Computed values

Calculations on the aqueous species Co(CH3S)(H2O)5⁺ (octahedral, quartet, ligand bound by 1 thiol S; ligand, in any protonation state: methanethiolate) with B3LYP-D4/C-PCM with 12 explicit outer waters yield a mean bond length from Co to the ligand's thiol S of 2.389 Å, a Co–water bond distance (avg.) of 2.186 Å, a number of solute–outer water hydrogen bonds with the solute as donor of 10 and a no. of H-bonds accepted from outer H₂O of 5.